* BaCu2Au3 in P6/mmm: r²SCAN shear modulus 20 GPa, Young's modulus E 57 GPa
* Ti9O4N7 in P-3m1, No. 164: r²SCAN shear modulus 67 GPa, Young's modulus E 165 GPa
* Al4SiC4 in P63mc, No. 186: r2SCAN+rVV10 shear modulus 136 GPa, Young's modulus E 326 GPa
* HfSiSe in P4/nmm: r²SCAN shear modulus 45 GPa, Young's modulus E 105 GPa
* cubic Laves phase Be2Ta: r²SCAN shear modulus 134 GPa, Young's modulus E 319 GPa
* ThZrBi in P4/nmm: r2SCAN+rVV10 shear modulus 34 GPa, Young's modulus E 90 GPa
* RbAt in Pm-3m: r2SCAN+rVV10 shear modulus 8 GPa, Young's modulus E 21 GPa
* Mg3Si2B14 in Pm, No. 6: r2SCAN+rVV10 shear modulus 96 GPa, Young's modulus E 235 GPa
* MoTi2Te2S4 in R-3m, No. 166: r²SCAN shear modulus 21 GPa, Young's modulus E 52 GPa
* Y2Ti2Si2O11 in P21/c: r²SCAN shear modulus 49 GPa, Young's modulus E 129 GPa
* Mg4TiV3P16O48 in P-1: r2SCAN+U shear modulus 43 GPa, Young's modulus E 107 GPa
* Ni2Sc5Sb in I4/mcm, No. 140: r²SCAN shear modulus 24 GPa, Young's modulus E 66 GPa
* Zr15GeO32 in I-42m, No. 121: r²SCAN shear modulus 39 GPa, Young's modulus E 107 GPa
* Ir2Si3Te3 in R-3, No. 148: r2SCAN+rVV10 shear modulus 78 GPa, Young's modulus E 192 GPa
* SnPt4Mg in I4/mmm, No. 139: PBEsol shear modulus 34 GPa, Young's modulus E 89 GPa
* CsNb3O7 in Pnma: r²SCAN shear modulus 28 GPa, Young's modulus E 70 GPa